DFT results

formula & symmetry & case & functional & remark & result \\
\hline
AlMo3 & Pm-3n & random distribution of aluminum vacancies, 3.1 per 100 lattice sites, or 12% of the Al sites & DFT-PBEsol & - & r.m.s. atomic displacement √⟨u²⟩ relative to the lattice sites 0.04 angstrom; largest principal strain against the perfect crystal at equal volume (in any cell, uncertain by up to 2 points) 0.1 % \\
CTa & Fm-3m & random distribution of Ti on the Ta sublattice, 2.9 per 100 lattice sites, or 6% of the Ta sites & DFT-PBEsol & - & r.m.s. atomic displacement √⟨u²⟩ relative to the lattice sites 0.01 angstrom; largest principal strain against the perfect crystal at equal volume (in any cell, uncertain by up to 2 points) 0.2 % \\
CoSi2 & Fm-3m & randomly located oxygen interstitial defects (O_i), 12.1 per 100 lattice sites & DFT-PBEsol & - & r.m.s. atomic displacement √⟨u²⟩ relative to the lattice sites 0.28 angstrom; largest principal strain against the perfect crystal at equal volume (in any cell, uncertain by up to 2 points) 1.3 %; average interstitial–Si coordination number 2; average interstitial–Co coordination number 1.3 \\
TaN & Fm-3m & randomly placed C atoms on N sites, 2.9 per 100 lattice sites, or 6% of the N sites & DFT-PBEsol & the perfect host distorts too; part may come from the host's own distortion & r.m.s. atomic displacement √⟨u²⟩ relative to the lattice sites 0.15 angstrom; largest principal strain against the perfect crystal at equal volume (in any cell, uncertain by up to 2 points) 2.2 % \\
Al3Sc & Pm-3m & randomly located hydrogen interstitial defects (H_i), 5.8 per 100 lattice sites, begun on the site that a learned potential chose & DFT-PBEsol & the interstitials may not be on their most stable site & r.m.s. atomic displacement √⟨u²⟩ relative to the lattice sites 0.06 angstrom; largest principal strain against the perfect crystal at equal volume (in any cell, uncertain by up to 2 points) 0.4 %; average interstitial–Al coordination number 3; average interstitial–Sc coordination number 1 \\
Ta2N & P-3m1 & randomly placed Cl atoms on N sites, 3.0 per 100 lattice sites, or 9% of the N sites & DFT-PBEsol & many defects may have changed form on relaxing & r.m.s. atomic displacement √⟨u²⟩ relative to the lattice sites 0.14 angstrom; largest principal strain against the perfect crystal at equal volume (in any cell, uncertain by up to 2 points) 1.3 % \\
Si2Ti & Fddd & antisite mixing between the sublattices, long-range order parameter 0.89, where 1 is ordered and 0 random & DFT-PBEsol & - & r.m.s. atomic displacement √⟨u²⟩ relative to the lattice sites 0.15 angstrom; largest principal strain against the perfect crystal at equal volume (in any cell, uncertain by up to 2 points) 0.7 % \\
Al3Ti & I4/mmm & antisite mixing between the sublattices, D022 structure, long-range order parameter 0.89, where 1 is ordered and 0 random & DFT-PBEsol & - & r.m.s. atomic displacement √⟨u²⟩ relative to the lattice sites 0.04 angstrom; largest principal strain against the perfect crystal at equal volume (in any cell, uncertain by up to 2 points) 1.4 % \\
NW2 & I41/amd & random distribution of Si on the W sublattice, 12.0 per 100 lattice sites, or 18% of the W sites & DFT-PBEsol & many defects may have changed form on relaxing; not fully relaxed & r.m.s. atomic displacement √⟨u²⟩ relative to the lattice sites 0.31 angstrom; largest principal strain against the perfect crystal at equal volume (in any cell, uncertain by up to 2 points) 2.2 % \\
NTi & Fm-3m & random distribution of Al on the Ti sublattice, 2.9 per 100 lattice sites, or 6% of the Ti sites & DFT-PBEsol & - & r.m.s. atomic displacement √⟨u²⟩ relative to the lattice sites 0.03 angstrom; largest principal strain against the perfect crystal at equal volume (in any cell, uncertain by up to 2 points) 0.2 % \\
Al3V & I4/mmm & vanadium atoms randomly occupying aluminum lattice sites, D022 structure, 6.2 per 100 lattice sites, or 8% of the Al sites, begun with parallel moments & DFT-PBEsol & - & r.m.s. atomic displacement √⟨u²⟩ relative to the lattice sites 0.05 angstrom; largest principal strain against the perfect crystal at equal volume (in any cell, uncertain by up to 2 points) 0.7 % \\
Ru & P63/mmc & randomly placed interstitial N atoms, 12.0 per 100 lattice sites & DFT-PBEsol & - & r.m.s. atomic displacement √⟨u²⟩ relative to the lattice sites 0.14 angstrom; largest principal strain against the perfect crystal at equal volume (in any cell, uncertain by up to 2 points) 1.4 %; average interstitial–Ru coordination number 6 \\